Compound & Symmetry & Case & Method & Remark & Magnetic moment [μB/atom] & expt. \\
\hline
MoRuIrO6 & P3m1 & +0.5% biaxial strain in the (0001) plane & PBEsol+U & - & 0.22 & - \\
rhombohedral VAu$_{3}$ & R-3m & - & HSEsol & - & 0.83 & - \\
Fe4Ni5 & I4/mmm & - & HSE06 & doubtful: it relaxed to a cell whose proportions differ from the given one's by over 8% & 1.92 & - \\
trigonal MnSnTaS$_{6}$ & P3m1 & - & r²SCAN+rVV10 & - & 0.34 & - \\
defect chalcopyrite manganese selenogallate & - & (001)-plane biaxial strain: -2.4% & v2-sregTM & - & 0.71 & - \\
Cu3Au-type Mn$_{3}$Ge & - & under uniaxial strain of +2.4% in the [001] direction & PBEsol & - & 1.26 & unstrained Mn3Ge (D0_22, I4/mmm): saturation moment per atom = 0.23 μB (298 K, composition Mn3.4Ge) \\
orthorhombic RhNiAg$_{4}$ & Pmmm & lattice fixed to that of RhPdAg$_{4}$ & HSE06 & - & 0.32 & - \\
tetragonal Co$_{2}$CuIn & P4/mmm & - & r²SCAN+rVV10 & - & 0.85 & - \\
tetragonal MnPt$_{8}$ & I4/mmm & - & MS-PBEl & - & 0.53 & - \\
Fe6SnGe & P4/mmm & on the lattice of Fe6AlGe & r2SCAN & - & 1.89 & - \\
rhombohedral YTiBr$_{6}$ & R3 & - & BEEF-vdW & - & 0.12 & - \\
gamma-dinickel orthosilicate & - & (111)-plane biaxial strain: -1.5% & r²SCAN0 & doubtful & 0.29 & - \\
Co2B & I4/mcm & - & PBEsol & - & 0.60 & saturation moment per atom = 0.507 μB (printed per 3d atom) \\
orthorhombic MnPt$_{5}$ & Cmmm & - & r2SCAN & - & 0.87 & - \\
Co7Al2 & P-3m1 & - & HSE03 & - & 1.42 & - \\
tetragonal ZrWCoSi$_{2}$ & I-4m2 & (110)-plane biaxial strain: -1.5% & PBEsol & - & 0.20 & - \\